Calculated properties

Within MVS, Cu2ZnSiS2Se2 [Fmm2, no. 42] (pressurized to 2 GPa) is found to have a calculated energy gap of 1.83 eV.

Within mTASK, BeGeAs2 [I-42d, no. 122] is found to have a calculated energy gap of 1.40 eV.

Within DFT-LDA, NaLi2As [R3m, no. 160] is found to have a calculated energy gap of 0.29 eV.

Within HSE06 hybrid DFT, PoAl2S4 [I4/m, no. 87] is found to have a calculated energy gap of 2.55 eV.